Calculated properties

α-quartz SiO2(0001) with 9.7 geminal silanols per nm², etch step (*O)SiF3 + HF(g) + iPrOH(g) → *OH + CH3(CH(CH3)(OH))(g) + SiF4(g) (HF breaking the last Si-O back bond, with iPrOH as the proton's relay; once the site has reacted with 1 HF), 1.44 nm² cell
functional: ωB97M-V//r²SCAN+rVV10 with a CCSD(T) cluster correction
remark: r2SCAN+rVV10 missed its lab check on barriers
activation barrier (from the adsorbed state): 1.31 eV
transition-state energy (relative to the separated reactants): -0.02 eV
reverse barrier (from the adsorbed products): 0.81 eV
overall barrier (largest rise from any state to a later one, desorption included): 1.31 eV

(111)-oriented germanium in which every top surface atom carries one H atom, etch step (*Ge)SiF3 + H2O(g) → *GeH + SiF3(OH)(g) (H2O breaking the last Si-Ge back bond), 1.25 nm² cell
functional: rev-vdW-DF2//r²SCAN+rVV10
remark: r2SCAN+rVV10 missed its lab check on barriers
activation barrier (from the adsorbed state): 1.28 eV
transition-state energy (relative to the separated reactants): 1.11 eV
reverse barrier (from the adsorbed products): 1.94 eV
overall barrier (largest rise from any state to a later one, desorption included): 1.28 eV

β-Si3N4(0001) slab capped with 6.0 NH2/nm² and 6.0 NH/nm², etch step (*N)2(*NH)SiCl + HCl(g) + H2O(g) → (*N)(*NH)SiCl2 + *NH + H2O(g) (HCl breaking the Si-N back bond (to *N), with H2O as the proton's relay), 1.50 nm² cell
functional: HSE06-D3(BJ)//r²SCAN+rVV10
remark: r2SCAN+rVV10 missed its lab check on barriers; a higher saddle may lie on the way; a proton is already shared or passed in the adsorbed state
activation barrier (from the adsorbed state): 3.26 eV

hydrogen-passivated Si(100)-2×1 surface with one H bonded to each dimer Si atom, reaction Si-H* + InEt3 → Si-InEt2* + C2H6 (ligand exchange on a hydrogen-ended surface), 1.18 nm² cell
functional: HSE06-D3(BJ)//r²SCAN+rVV10 with a ωB97M-V cluster correction
remark: not checked against measurements
activation barrier (from the adsorbed state): 1.20 eV
transition-state energy (relative to the separated reactants): 0.42 eV
reverse barrier (from the adsorbed products): 2.14 eV
overall barrier (largest rise from any state to a later one, desorption included): 1.20 eV